At the HSE06 + spin-orbit coupling level, the junction between GaAs and Al0.125Ga0.875As0.4375P0.5625 grown on GaAs(001) shows an electron barrier from the first layer into the second of 0.214 eV, a hole barrier from the first layer into the second of 0.231 eV, a calculated first layer's gap of 1.30 eV and a calculated second layer's gap of 1.75 eV.
At the HSE06 + spin-orbit coupling level, the junction between AlxGa1−xP (x = 0.1875) and InxAl1−xP (x = 0.0625) grown on Al0.1875Ga0.8125P(001) shows an electron barrier from the first layer into the second of -0.475 eV, a hole barrier from the first layer into the second of 0.391 eV, a calculated first layer's gap of 2.24 eV and a calculated second layer's gap of 2.16 eV.
According to HSE06 + spin-orbit coupling, the junction between GaP and AlP grown on In0.1875Al0.8125P(110) has an electron barrier from the first layer into the second of -0.542 eV, a hole barrier from the first layer into the second of 0.608 eV, a calculated first layer's gap of 2.10 eV and a calculated second layer's gap of 2.17 eV. In the lab, the interface of AlP with GaP (zincblende) shows a valence band offset of 0.55 eV (GaP's edge is the higher).
At the HSE06 + spin-orbit coupling level, the junction between In0.1875Al0.0625Ga0.75P0.0625Sb0.9375 and InAs1−xSbx (x = 0.25) grown on InAs(001) shows an electron barrier from the first layer into the second of -0.781 eV, a hole barrier from the first layer into the second of 0.293 eV, a calculated first layer's gap of 0.551 eV and a calculated second layer's gap of 0.0625 eV.
According to a dielectric-dependent hybrid + spin-orbit coupling, the junction between β-(AlxGa1−x)2O3 (x = 0.25) and β-Al1.5In0.25Ga0.25O3 grown on β-Ga2O3(−201) has an electron barrier from the first layer into the second of 0.685 eV, a calculated first layer's gap of 5.41 eV and a calculated second layer's gap of 6.25 eV.
According to HSE06 + spin-orbit coupling, the junction between Ge and Si0.28125Ge0.6875Sn0.03125 grown on Ge(001) has an electron barrier from the first layer into the second of -0.0668 eV, a hole barrier from the first layer into the second of 0.154 eV, a calculated first layer's gap of 0.716 eV and a calculated second layer's gap of 0.803 eV.
At the HSE06 + spin-orbit coupling level, the junction between Si1−xGex (x = 0.4375) and Si1−xGex (x = 0.84375) grown on Si0.5Ge0.5(001) shows an electron barrier from the first layer into the second of 0.242 eV, a hole barrier from the first layer into the second of -0.402 eV, a calculated first layer's gap of 0.955 eV and a calculated second layer's gap of 0.794 eV.
According to a dielectric-dependent hybrid + spin-orbit coupling, the junction between BiAlO3 and SrTiO3 grown on NdGaO3(001) (remark: this method failed a lab check: barrier for electrons) has an electron barrier from the first layer into the second of 0.369 eV.
According to HSE06 + spin-orbit coupling, the junction between AlAs and In0.8125Al0.0625Ga0.125P grown on In0.8125Al0.1875P(001) has an electron barrier from the first layer into the second of -0.216 eV, a hole barrier from the first layer into the second of 0.0480 eV, a calculated first layer's gap of 1.77 eV and a calculated second layer's gap of 1.60 eV.
According to HSE06 + spin-orbit coupling, Ge/In0.4375Ga0.5625As0.5P0.5 on Ge(110) (remark: this method failed a lab check: barrier for electrons) has an electron barrier from the first layer into the second of 0.0167 eV.
At the HSE06 + spin-orbit coupling level, the junction between GaN and InxGa1−xN (x = 0.125) grown on Al0.5Ga0.5N(0001) shows an electron barrier from the first layer into the second of -0.385 eV, a calculated first layer's gap of 3.29 eV and a calculated second layer's gap of 2.74 eV.
According to a dielectric-dependent hybrid + spin-orbit coupling, BaTiO3/SrHfO3 on LaScO3(001) (remark: this method failed a lab check: barrier for electrons) has an electron barrier from the first layer into the second of 2.42 eV.
According to HSE06 + spin-orbit coupling, the junction between In0.1875Al0.625Ga0.1875N and AlxGa1−xN (x = 0.625) grown on Al0.625Ga0.375N(10−10) has an electron barrier from the first layer into the second of 0.614 eV, a calculated first layer's gap of 3.76 eV and a calculated second layer's gap of 4.62 eV.
At the HSE06 + spin-orbit coupling level, the junction between AlxGa1−xP (x = 0.75) and AlxGa1−xP (x = 0.625) grown on Al0.75Ga0.25P(110) shows an electron barrier from the first layer into the second of 0.0756 eV, a hole barrier from the first layer into the second of -0.0790 eV, a calculated first layer's gap of 2.24 eV and a calculated second layer's gap of 2.24 eV.
At the a dielectric-dependent hybrid + spin-orbit coupling level, the junction between β-(AlxGa1−x)2O3 (x = 0.75) and β-(AlxGa1−x)2O3 (x = 0.625) grown on β-Al0.5Ga1.5O3(001) shows an electron barrier from the first layer into the second of -0.159 eV, a calculated first layer's gap of 6.75 eV and a calculated second layer's gap of 6.49 eV.
According to HSE06 + spin-orbit coupling, the junction between CdS and InAs1−xPx (x = 0.375) grown on Zn0.125Mg0.875Se(110) (remark: this method failed a lab check: barrier for electrons) has an electron barrier from the first layer into the second of 0.0148 eV.
According to HSE06 + spin-orbit coupling, the junction between InxGa1−xAs (x = 0.4375) and In0.6875Ga0.3125As0.4375P0.5625 grown on InP(110) has an electron barrier from the first layer into the second of 0.161 eV, a hole barrier from the first layer into the second of 0.208 eV, a calculated first layer's gap of 0.601 eV and a calculated second layer's gap of 0.970 eV.
At the a dielectric-dependent hybrid + spin-orbit coupling level, the junction between LaScxLu1−xO3 (x = 0.75) and LaScO3 grown on BaSnO3(001) (remark: this method failed a lab check: barrier for electrons) shows an electron barrier from the first layer into the second of -0.146 eV.
According to HSE06 + spin-orbit coupling, In0.1875Al0.8125As/In0.9375Al0.0625As0.3125P0.6875 on InP(001) has an electron barrier from the first layer into the second of -0.547 eV, a hole barrier from the first layer into the second of -0.0569 eV, a calculated first layer's gap of 1.75 eV and a calculated second layer's gap of 1.15 eV.
According to HSE06 + spin-orbit coupling, InAs/Zn0.5Cd0.5Se0.25Te0.75 on InAs(110) (remark: this method failed a lab check: barrier for electrons) has an electron barrier from the first layer into the second of 0.986 eV.
At the HSE06 + spin-orbit coupling level, In0.5Ga0.5P/In0.125Al0.625Ga0.25As on GaAs(001) shows an electron barrier from the first layer into the second of 0.104 eV, a hole barrier from the first layer into the second of -0.191 eV, a calculated first layer's gap of 1.94 eV and a calculated second layer's gap of 1.85 eV.
According to HSE06 + spin-orbit coupling, the junction between InAs and Al0.8125Ga0.1875As0.25Sb0.75 grown on InP(001) has an electron barrier from the first layer into the second of 1.12 eV, a hole barrier from the first layer into the second of -0.184 eV, a calculated first layer's gap of 0.319 eV and a calculated second layer's gap of 1.26 eV.
According to HSE06 + spin-orbit coupling, the junction between InAs1−xPx (x = 0.5625) and InxAl1−xP (x = 0.9375) grown on InP(001) has an electron barrier from the first layer into the second of 0.279 eV, a hole barrier from the first layer into the second of 0.308 eV, a calculated first layer's gap of 0.896 eV and a calculated second layer's gap of 1.48 eV.
At the HSE06 + spin-orbit coupling level, the junction between MgxZn1−xO (x = 0.25) and ZnO grown on In0.3125Al0.6875N(0001) shows an electron barrier from the first layer into the second of -0.369 eV, a calculated first layer's gap of 3.04 eV and a calculated second layer's gap of 2.47 eV.